{"formula": "Cu2WSe4 (copper tungsten selenide)", "sg": "P-42m", "xc": "HSE06 + SOC", "intrinsic Seebeck coefficient at 900 K with DOS scattering [uV/K]": -139}
{"formula": "BiISe", "sg": "Pnma", "xc": "HSE06 + SOC", "intrinsic Seebeck coefficient at 900 K with DOS scattering [uV/K]": -639}
{"formula": "SrPdPt2O6 (strontium palladium platinum oxide)", "sg": "Cmmm", "xc": "r²SCAN + SOC", "remark": "The undoped crystal's own electrons and holes change the coefficient by 10 μV/K or more up to 10¹⁸ per cm³ at 300 K, up to 10²⁰ at 600 K and up to 10²⁰ at 900 K, and the second set's often at heavier doping and lower temperature too. Those values hang on the gap, and on giving electrons and holes the same relaxation time. r2SCAN usually makes a gap too narrow. HSE06 gives these bands a gap of 1.67 eV", "intrinsic Seebeck coefficient at 300 K with DOS scattering [uV/K]": -319, "intrinsic Seebeck coefficient at 600 K with DOS scattering [uV/K]": -200, "intrinsic Seebeck coefficient at 900 K with DOS scattering [uV/K]": -149}
{"formula": "RhPSe", "sg": "P213", "xc": "r²SCAN + SOC", "remark": "The undoped crystal's own electrons and holes change the coefficient by 10 μV/K or more up to 10¹⁸ per cm³ at 900 K, and the second set's often at heavier doping and lower temperature too. Those values hang on the gap, and on giving electrons and holes the same relaxation time. r2SCAN usually makes a gap too narrow. HSE06 gives these bands a gap of 1.79 eV", "intrinsic Seebeck coefficient at 900 K with DOS scattering [uV/K]": 652}
{"formula": "HfTi2N4 (hafnium titanium nitride)", "sg": "Cmcm", "xc": "HSE06 + SOC", "intrinsic Seebeck coefficient at 300 K with DOS scattering [uV/K]": -40, "intrinsic Seebeck coefficient at 600 K with DOS scattering [uV/K]": -54, "intrinsic Seebeck coefficient at 900 K with DOS scattering [uV/K]": -56}
{"formula": "Ba3AlSb3", "sg": "Cmce", "xc": "HSE06 + SOC", "intrinsic Seebeck coefficient at 600 K with DOS scattering [uV/K]": -310, "intrinsic Seebeck coefficient at 900 K with DOS scattering [uV/K]": -254}
{"formula": "MgHg3S4 (magnesium mercury sulfide)", "sg": "P-43m", "xc": "HSE06 + SOC", "intrinsic Seebeck coefficient at 900 K with DOS scattering [uV/K]": -717}
{"formula": "Sc2Rh5GaB2", "sg": "P4/mbm", "xc": "r²SCAN + SOC", "remark": "The undoped crystal's own electrons and holes change the coefficient by 10 μV/K or more up to 10²¹ per cm³ at 300 K, up to 10²¹ at 600 K and up to 10²¹ at 900 K, and the second set's often at heavier doping and lower temperature too. Those values hang on the overlap, and on giving electrons and holes the same relaxation time. r2SCAN can close a real gap. HSE06 gives these bands no gap", "intrinsic Seebeck coefficient at 300 K with DOS scattering [uV/K]": -6, "intrinsic Seebeck coefficient at 600 K with DOS scattering [uV/K]": -9, "intrinsic Seebeck coefficient at 900 K with DOS scattering [uV/K]": -9}